First-principles data

Zr$_8$C$_5$N [#71] was studied in vdW-DF-C09 (remark: doubtful: it includes the strain energy of another functional's geometry), where its mixing enthalpy with respect to Cmmm Zr$_4$N$_3$ and Cmmm Zr$_4$C$_3$ equals -11.12 meV atom⁻¹.